First-principles data

At the r2SCAN level, CuUPN (P4/nmm) shows a magnetic moment per atom of 0.3 μ_B/atom.
According to r2SCANh, HfLu2CaO6 (Pc) has a magnetic moment per atom of 0.0 μ_B/atom.
According to r2SCAN, Zn4Pt3Rh (P4/mmm) has a magnetic moment per atom of 0.0 μ_B/atom.
According to r2SCAN+U, TiVO4 (I41md) (remark: the magnetic order is undecided) has a magnetic moment per atom of 0.2 μ_B/atom.